DFT results

Formula, Space group, Case, Method, Remark, Result
single aluminum atom adsorbed on a suspended GaSe monolayer, -, -, r²SCAN+rVV10, such values missed their lab check, E(2+/+) - E_VBM -0.73 eV; E_CBM - E(2+/+) 3.32 eV; (+2/+1) charge transition level relative to the vacuum level -6.81 eV; E(+/-) - E_VBM 1.93 eV; E_CBM - E(+/-) 0.66 eV; (+1/-1) charge transition level relative to the vacuum level -4.15 eV
"phenol adsorbed on Ru(0001), with a quarter layer of O in hcp hollows (2×2)", -, "non-dissociative adsorption, θ = 0.99 nm⁻²", vdW-DF2, not checked against measurements, adsorption energy (negative if bound) -0.69 eV
non-crystalline InGaZnO4, -, "O atom (bonded to 2 In, 1 Ga and 1 Zn; 2.72 Å from the defect) at an O vacancy (charge +2; the missing O was bonded to 1 In and 3 Zn; nearest metals Zn at 2.2 Å, In at 2.2 Å, Zn at 2.4 Å, Zn at 2.5 Å and Zn at 3.3 Å)", r²SCAN, "not checked against measurements; a learned potential made the glass; without the cell's charged background, about 0.2 eV higher per unit of positive charge; with the core hole its sign may differ", "initial-state O 1s binding energy relative to the average for oxygen in the defect-free film 0.77 eV; ΔEB(O 1s, initial state) with respect to the same site in the defect-free cell 0.70 eV"
gas-phase dissociative electron attachment e⁻ + Se(NMe2)2 → Se(NMe2) + NMe2⁻, -, -, B2GP-PLYP-D3(BJ)//ωB97X-D3(BJ), not checked against measurements, thermochemical threshold at 0 K 1.31 eV
amorphous InGaZnO_x (In/Ga/Zn molar ratio 1/3/6), -, "O atom (bonded to 1 In, 1 Ga and 1 Zn; 2.93 Å from the defect) at an O vacancy holding one H (charge +1; as H on metal; the missing O was bonded to 2 Ga and 2 Zn; nearest metals Ga at 1.9 Å, Zn at 2.1 Å, Zn at 2.5 Å, Ga at 3.0 Å and Zn at 3.1 Å)", LAK on r²SCAN geometries, such values missed their lab check; a learned potential made the glass, nuclear quadrupole coupling constant C_Q of ¹⁷O 4.34 MHz
amorphous HfO2 with 6.7 F/nm², -, "reaction Hf* + 4 F* + 3 H2(g) → Hf vacancy + HfH3F(g) + 3 HF(g) at a top Hf atom (originally bonded to 5 F and 1 O), 1.19 nm² supercell", rev-vdW-DF2//r²SCAN+rVV10, "r2SCAN+rVV10 missed its lab check on which materials etch; one patch of a glass that a learned potential made; the surface is metastable, as it has a lower form", overall energy of reaction per atom etched 10.23 eV
bare C54 TiSi2(001) surface, -, "reaction RuCpEt(CO)2 → Ru(C5H5)(CO)2* + Et* (RuCpEt(CO)2 = dicarbonyl(cyclopentadienyl)(ethyl)ruthenium), surface cell area 1.57 nm²", r²SCAN+rVV10, the slab has a lower form, Ru–C separation at the saddle point for the bond that breaks 2.93 Å; lower bound on ν_imag of the transition state 93 cm⁻¹
a free-standing (010) film of 7 cation layers cut from θ (C2/m) Al2O3, -, "indexed on a 11.8 × 2.9 × 5.6 Å cell, bare", PBEsol on r²SCAN+rVV10 geometries, not checked against measurements; it may have no barrier to the lower form; only metastable, "surface energy σ (mean of both faces) 2.1 J m-2; energy relative to the bulk α (corundum, R-3c) phase 680.5 meV per cation; absolute value of the vacuum-level discontinuity across the film 0.00 eV"
SiO2 in a low-density amorphous state, -, "one triplet O2 molecule, one supercell's bottleneck, ring window of 9 Si + 9 O atoms, centered 2.63 Å from the nearest atom of the guest-free host, minimum contact distance d(O–O) = 2.74 Å", rev-vdW-DF2 on r²SCAN+rVV10 geometries, not checked against measurements; the glass is a bond-switching model; the search can miss sites where the gas takes an electron or reacts, "activation energy of permeability (peak of the lowest-barrier path across the glass, gas-phase reference) -0.05 eV; overall diffusion barrier along the optimal minimum-energy path (MEP) through the glass, referenced to the lowest-energy site 0.16 eV"
H-passivated Si(001)-(2×1) with one Ge atom immediately below the reaction site, -, "reaction GeH4(g) + H* → GeH3* + H2(g) (exchange with a surface group; the molecule's Ge atom gives one of its own H atoms to the leaving group, and takes the surface's) at a surface Si atom, 2.36 nm² supercell", rev-vdW-DF2//r²SCAN+rVV10, not checked against measurements; a lower path may exist, "forward reaction barrier from the adsorbed state 1.94 eV; apparent activation energy (TS relative to the separated reactants) 1.74 eV; barrier for the back reaction of the adsorbed products 2.11 eV; Ea,overall incl. desorption (largest energy increase from any state to a later one) 1.94 eV"
amorphous indium-zinc oxide (1:5 In:Zn), -, "H atom (neighbours In at 1.80 Å (which has 4 O), In at 1.90 Å (5 O); nearest O at 2.52 and 2.71 Å) at an O vacancy holding two H (charge 0; as two H on metals; the missing O was bonded to 3 In; nearest metals In at 2.0 Å, In at 2.3 Å, In at 2.8 Å, Zn at 3.5 Å and Zn at 3.6 Å)", r²SCAN, "such values missed their lab check, which had only other elements; a learned potential made the glass", NQCC C_Q for ²H 0.085 MHz; quadrupolar asymmetry 0.05
Ta(CH3O)2(NH)(a) + H(a) → Ta(CH3O)(NH)(a) + CH3OH(a) on an ε-TaN(10-11) slab terminated by N atoms, -, -, optB88-vdW//rev-vdW-DF2, this method puts whole depositions too far uphill, reaction energy for separately adsorbed reactants and products 2.02 eV
amorphous gallium-zinc oxide (1:5 Ga:Zn), -, "Ga atom (bonded to 4 O; 3.97 Å from the defect) at an O vacancy holding one H (charge -1; as H on metal; the missing O was bonded to 4 Zn; nearest metals Zn at 1.8 Å, Zn at 1.8 Å, Zn at 2.2 Å, Zn at 2.7 Å and Zn at 3.3 Å)", LAK on r²SCAN geometries, "such values missed their lab check; a learned potential made the glass; metals trap two of the electrons, and in HSE06 such forms are almost never as stable as charge +1", quadrupole interaction constant C_Q of the ⁷¹Ga nucleus -16.9 MHz
stack of amorphous HfO2 and amorphous SiO2 between TiN(001) electrodes with 1.7 more O per nm², -, -, GGA-PBEsol, one small model of the interface, number of electrons gained by the electrode per unit interface area from Bader analysis -2.23 per nm²
amorphous indium-gallium oxide (3:1 In:Ga), -, "In atom (bonded to 5 O; 3.28 Å from the defect) at an O vacancy (charge 0; the missing O was bonded to 3 In and 1 Ga; nearest metals Ga at 1.5 Å, In at 1.8 Å, In at 2.4 Å, In at 3.3 Å and Ga at 3.3 Å)", HSE06 on r²SCAN geometries, "such values missed their lab check, which had only other elements; a learned potential made the glass", nuclear quadrupole interaction constant C_Q(¹¹⁵In) -278 MHz
"aniline adsorbed on fluorinated rutile TiO2(110), with 5.2 terminal F and 5.2 bridging F per nm²", -, "non-dissociative adsorption, θ = 0.87 nm⁻²", RPBE-D3//r²SCAN+rVV10, "not checked against measurements; its spin isn't that in which it was relaxed; the gap nearly closes, so it's sensitive to the cell and method; depends on the slab's thickness; the surface is metastable, as it has a lower form", adsorption energy (negative if bound) -1.07 eV
wurtzite Al0.75Sc0.25N with Y on 16.7% of the cation sites, -, "(0001) film at 0% biaxial strain, one quasi-random Al28Sc12Y8N48 cell", r²SCAN+rVV10, -, "mean Z*⊥(Al), perpendicular to c 2.65 e; mean Z*zz of Al (z ∥ c) 2.73 e; mean Z*⊥(Y), perpendicular to c 3.23 e; mean Z*zz of Y (z ∥ c) 3.39 e; mean Z*⊥(Sc), perpendicular to c 3.01 e; mean Z*zz of Sc (z ∥ c) 3.31 e"
graphite cut parallel to the (0001) plane, -, "one impact of a neutral 42 eV Ar atom, incidence: normal, impact parameters: 0.70 Å and 0.72 Å (two first-layer C atoms), slab temperature: 0 K, depth origin: topmost host atom, positive downward", r²SCAN molecular dynamics, "one trajectory, not a mean", distance from the projectile to the nearest atom at 63.3 fs 2.35 Å; distance from the projectile to the nearest atom at 84.9 fs 2.41 Å; distance from the projectile to the nearest atom at 97.4 fs 2.80 Å; distance from the projectile to the nearest atom at 108.5 fs 3.02 Å; distance from the projectile to the nearest atom at 119.3 fs 3.35 Å; distance from the projectile to the nearest atom at 130.5 fs 3.72 Å
amorphous In-Ga-Zn oxide (In:Ga:Zn = 2:2:1), -, "In atom (bonded to 6 O at 2.07 to 2.57 Å), defect-free, quenched sample 1", HSE06 on r²SCAN geometries, "such values missed their lab check, which had only other elements; a learned potential made the glass", nuclear quadrupole interaction constant C_Q(¹¹⁵In) 219 MHz
β-Si3N4(0001) with 6.0 F and 6.0 NH per nm², -, "recoil ejection of NH from the surface, kick 50° from the outward normal at a random open azimuth to the group NH as a whole, which has 2 N-Si bonds to the surface and whose N lies 1.32 Å below the highest atom, 1.50 nm² cell at 0 K", PBEsol on r²SCAN geometries, not checked against measurements, frozen-fragment dissociation energy for loss of neutral NH 7.86 eV
surface step Mo(OH)* + H* → Mo* + H2O* on the Mo(321) surface, -, -, harmonic transition-state theory on optB88-vdW//rev-vdW-DF2, "the same calculation in rev-vdW-DF2 missed its lab check on barriers; the saddle is only one stage's, and another may be higher; DFT didn't follow the whole path", "log10 k_fwd (s⁻¹ per site, unit coverages) at 200 °C -6.1; log10 k_fwd (s⁻¹ per site, unit coverages) at 300 °C -2.6; log10 k_fwd (s⁻¹ per site, unit coverages) at 400 °C -0.1; log₁₀(k_−1/s⁻¹), reverse step, per site with θ = 1 for each reacting adsorbate, T = 300 °C 10.8"
gaseous CHBr2⁻, -, "singlet, anion of: dibromomethyl radical", ωB97X-D3(BJ), -, distance between C and H 1.102 Å; C–Br distance (center to ligand) 2.043 Å; angle between two C–Br bonds 105 °; Br-C-H bond angle 97 °
copper dialuminide, I4/mcm, "free-standing (110) slab, 2.26 nm thick,, 21 atomic planes thick, aluminum outermost on each side, initially 1.35 Å from the aluminum plane beneath", PBEsol on rescaled r²SCAN geometries, this method missed its lab check on elements' work functions, work function 4.44 eV
Sc in place of Al paired with O in place of N at the 180° domain wall on (21-30) in wurtzite AlN, -, "an IDB* with a kink every 2½ cells, whose step moves those kinks, charge +1, defect at (0.333, 0.667, 0) and (0.667, 0.333, 0) of the non-polar parent's cell, one defect per 82 Å² of wall", r²SCAN on r²SCAN+rVV10 geometries, not checked against measurements, clean-wall barrier for an equal wall area 1.027 eV
"vacancy-compensated Be-doped Pca2₁ Hf0.5Zr0.5O2, Be on 3.12% of cation sites and vacancies on 1.56% of O sites", -, "(001) epitaxial film, 0% biaxial strain, alloy modeled by one Zr16Hf15BeO63 SQS", r²SCAN+rVV10, not checked against measurements, a-axis lattice parameter 5.244 Å; b 5.038 Å; lattice constant c 5.081 Å
amorphous InGaZnO_x (In/Ga/Zn molar ratio 1/2/1), -, "Ga atom (bonded to 4 O; 3.57 Å from the defect) at an O vacancy (charge +2; the missing O was bonded to 1 In, 2 Ga and 1 Zn; nearest metals Ga at 2.4 Å, Zn at 2.5 Å, In at 2.5 Å, Ga at 2.8 Å and Ga at 3.6 Å)", HSE06 on r²SCAN geometries, such values missed their lab check; a learned potential made the glass, quadrupole interaction constant C_Q of the ⁷¹Ga nucleus 11.5 MHz
"one Zn atom in Pd(100) (substitutional site, top surface layer)", -, -, rev-vdW-DF2, -, vertical position of Zn above the clean surface's outermost atoms -0.08 Å; Zn offset from the lattice site 0.08 Å; Zn–Pd nearest-neighbour distance 2.67 Å; Bader net atomic charge Q(Zn) 0.44 e; maximum atomic displacement d_max in the host 0.03 Å
bare W(110), -, "reaction MoOF4 → MoF4* + O* at a full inhibitor layer of bis(dimethylamino)dimethylsilane (bound by SiMe2(NMe2)2 → SiC4H12N* + C2H6N*; 1.3 per nm²), less one molecule per cell,, 1.48 nm² cell, gas at 10 Pa", transition-state theory on rev-vdW-DF2//r²SCAN+rVV10, not checked against measurements; with estimated vibrations, "log10 of the net rate per site in s⁻¹ at 250 °C, ignoring competing reactions 4.2; log10 of the net rate per site in s⁻¹ at 400 °C, ignoring competing reactions 4.2; log10 of the net rate per site in s⁻¹ at 550 °C, ignoring competing reactions 4.0"
hydroxylated bixbyite In2O3(111) with 3.4 bridging OH/nm², -, "reaction OH* + aniline → NHPh* + H2O (surface group's replacement), 1.78 nm² supercell", r²SCAN+rVV10, not checked against measurements; a higher saddle may lie on the way; the product isn't quite the equation's, "forward reaction barrier from the adsorbed state 0.81 eV; apparent activation energy (TS relative to the separated reactants) -0.85 eV; barrier for the back reaction of the adsorbed products 0.03 eV; Ea,overall incl. desorption (largest energy increase from any state to a later one) 2.06 eV"
gas-phase reaction Te(OtBu)2 + NH3 → Te(NH2)(OtBu) + tBuOH, -, -, transition-state theory on ωB97M-V//PBE0-D3(BJ), not checked against measurements; the barrier from the reactants' complex may be much higher, log10 of the pseudo-first-order rate constant in s⁻¹ at 100 Pa of co-reactant and 200 °C -8.0; log10 of the pseudo-first-order rate constant in s⁻¹ at 100 Pa of co-reactant and 300 °C -6.2; log10 of the pseudo-first-order rate constant in s⁻¹ at 100 Pa of co-reactant and 400 °C -4.9
Ge-doped antipolar orthorhombic Pbca Hf0.5Zr0.5O2 with 6.25% of the cation sites occupied by Ge, -, "cell and ions relaxed to zero stress, single Hf15Zr15Ge2O64 SQS cell", HSE06 on r²SCAN+rVV10 geometries, not checked against measurements, ΔE relative to the polar Pca2_1 phase 21.1 meV per formula unit
gas-phase dissociative ionization e⁻ + AlH(SiMe3) → AlH⁺ + SiMe3 + 2 e⁻, -, -, r²SCAN-D4//ωB97X-D3(BJ), not checked against measurements, thermochemical threshold at 0 K 9.69 eV